Calculated properties

Q: What does PET-OMAD-S+D3(BJ) (machine-learned potential) give for hexagonal cadmium(II) selenide?
A: The incompressibility is 56 GPa.
Measurements on it find a bulk modulus of 55 GPa.

Q: What does PET-OMat-S (machine-learned potential) give for Ir5Ni in P-6m2?
A: The incompressibility is 311 GPa.

Q: What does r2SCAN give for WTaFe2 in Fm-3m?
A: The incompressibility is 228 GPa.

Q: What does PBEsol give for Li3TaSe2Te2 in Cmm2?
A: The incompressibility is 9 GPa.

Task: estimate the PBEsol+D3(BJ) result for purple plague (AuAl2) in Fm-3m.
Answer: incompressibility 125 GPa

Q: What does r2SCAN give for In4Sb3As in P-43m?
A: The incompressibility is 46 GPa.

Task: estimate the revPBE result for BaSnTe2 in R-3m.
Answer: incompressibility 31 GPa

Task: estimate the PBEsol result for CuIr in P-6m2.
Answer: incompressibility 266 GPa

Q: What does MACE-MPA-0 (machine-learned potential) give for nickel monoxide (NiO) in F-43m (on the lattice of ZnO)?
A: The incompressibility is 130 GPa.
As measured, unstrained NiO (bunsenite, Fm-3m) has a bulk modulus of 199 GPa (298 K, isothermal).

Q: What does PET-MAD-S 1.6 (machine-learned potential) give for TlHF2 in P4/mmm?
A: The incompressibility is 67 GPa.

Q: What does PET-OMat-S (machine-learned potential) give for CdZnW2O8 in P2?
A: The incompressibility is 121 GPa.

Task: estimate the PET-OMat-S (machine-learned potential) result for Li18Sn5Si3 in P3m1.
Answer: incompressibility 32 GPa

Task: estimate the PBEsol result for YAlAs2 in P4/mmm.
Answer: incompressibility 78 GPa

Q: What does PET-OMat-S (machine-learned potential) give for RhCo2Ni in P4/mmm?
A: The incompressibility is 123 GPa.

Task: estimate the MACE-MPA-0 (machine-learned potential) result for spinel CuGa2O4 in Fd-3m.
Answer: incompressibility 145 GPa

Q: What does PBE give for CdTaO3 in Pm-3m?
A: The incompressibility is 196 GPa.

Q: What does PBEsol give for Ga2PSb in P3m1 (on the lattice of In2PSb)?
A: The incompressibility is 19 GPa.

Task: estimate the MACE-MPA-0 (machine-learned potential) result for Co3NiCu3Zn in P-6m2.
Answer: incompressibility 161 GPa

Task: estimate the PBE result for B2 LuAu.
Answer: incompressibility 95 GPa

Task: estimate the PBEsol result for CuSe in F-43m.
Answer: incompressibility 80 GPa

Q: What does SevenNet-0 (machine-learned potential) give for PbGe2Si5 in R3m?
A: The incompressibility is 56 GPa.

Q: What does PET-OMAD-S (machine-learned potential) give for PbZn2SSe2 in P-3m1?
A: The incompressibility is 70 GPa.

Task: estimate the CHGNet 0.3.0 (machine-learned potential) result for La2FeAlO6 in P4/mmm.
Answer: incompressibility 173 GPa

Task: estimate the PET-OMat-S (machine-learned potential) result for PdCoB2 in Pmn21.
Answer: incompressibility 238 GPa